Simulation summary

ωB97X-D3(BJ) run on gaseous Ga(CH2Ph)Cl2⁺, doublet, cation of: (benzyl)dichlorogallium finished: Ga Hirshfeld charge = 0.57 e, Hirshfeld charge on the benzyl ligand = 0.66 e, Hirshfeld charge per Cl atom = -0.12 e, Hirshfeld ρs(Ga) = 0.08, Hirshfeld spin population on the benzyl ligand = 0.87, Hirshfeld spin density on each chlorine atom = 0.03
ωB97X-D3(BJ) run on gaseous GaMe(NiPr2)⁺, singlet, cation of: (diisopropylamido)(methyl)gallium finished: Ga Hirshfeld charge = 0.69 e, q_Hirshfeld(CH₃) = 0.05 e, Hirshfeld charge on the diisopropylamido ligand = 0.26 e
ωB97X-D3(BJ) run on gaseous Ga(allyl)Me⁻, singlet, anion of: (allyl)(methyl)gallium finished: Ga Hirshfeld charge = -0.13 e, allyl ligand charge (Hirshfeld) = -0.50 e, q_Hirshfeld(CH₃) = -0.37 e
ωB97X-D3(BJ) run on gaseous GaMe(OiPr), name: isopropoxo(methyl)gallium finished: Ga Hirshfeld charge = 0.36 e, q_Hirshfeld(CH₃) = -0.11 e, Hirshfeld (stockholder) charge of the isopropoxy moiety = -0.25 e, Hirshfeld ρs(Ga) = 0.68, Hirshfeld spin population of the methyl group = 0.19, Hirshfeld spin population of the OiPr group = 0.14
ωB97X-D3(BJ) run on gaseous GaMe(NHtBu)⁺, singlet, cation of: (tert-butylamido)(methyl)gallium finished: Ga Hirshfeld charge = 0.77 e, q_Hirshfeld(CH₃) = 0.07 e, Hirshfeld charge on the tert-butylamido ligand = 0.16 e
ωB97X-D3(BJ) run on gaseous GaOCl⁺, doublet, cation of: chlorooxogallium finished: Ga Hirshfeld charge = 1.01 e, O Hirshfeld charge = -0.08 e, Cl Hirshfeld charge = 0.07 e, Hirshfeld ρs(Ga) = 0.05, Hirshfeld ρs(O) = 0.95, Hirshfeld ρs(Cl) = 0.00
ωB97X-D3(BJ) run on gaseous GaCpCl2⁻, doublet, rearranged, anion of: dichloro(cyclopentadienyl)gallium finished: Ga Hirshfeld charge = 0.23 e, Hirshfeld charge per Cl atom = -0.38 e, Hirshfeld ρs(Ga) = 0.66, Hirshfeld spin density on each chlorine atom = 0.09
ωB97X-D3(BJ) run on gaseous GaCl2(Me-amd)⁻, doublet, rearranged, anion of: dichloro(N,N'-dimethylacetamidinato)gallium finished: Ga Hirshfeld charge = 0.25 e, Hirshfeld charge per Cl atom = -0.38 e, Hirshfeld ρs(Ga) = 0.65, Hirshfeld spin density on each chlorine atom = 0.10
ωB97X-D3(BJ) run on gaseous GaH(OtBu)⁺, singlet, cation of: (tert-butoxo)hydridogallium finished: Ga Hirshfeld charge = 0.86 e, Hirshfeld charge on the terminal H atom bonded to the central Ga = 0.01 e, t-butoxide ligand charge (Hirshfeld) = 0.13 e
ωB97X-D3(BJ) run on gaseous GaMe(iPr)⁺, singlet, cation of: isopropyl(methyl)gallium finished: Ga Hirshfeld charge = 0.82 e, q_Hirshfeld(CH₃) = 0.05 e, net Hirshfeld charge on the isopropyl fragment = 0.13 e
ωB97X-D3(BJ) run on gaseous GaMe(nBu)⁻, singlet, anion of: butyl(methyl)gallium finished: Ga Hirshfeld charge = -0.18 e, q_Hirshfeld(CH₃) = -0.39 e, Hirshfeld charge on the butyl ligand = -0.44 e
ωB97X-D3(BJ) run on gaseous Ga(NCO)3⁻, doublet, anion of: tris(isocyanato)gallium finished: Ga Hirshfeld charge = 0.43 e, Hirshfeld charge on each isocyanato ligand = -0.48 e, Hirshfeld ρs(Ga) = 0.71, Hirshfeld spin population on each isocyanato ligand = 0.10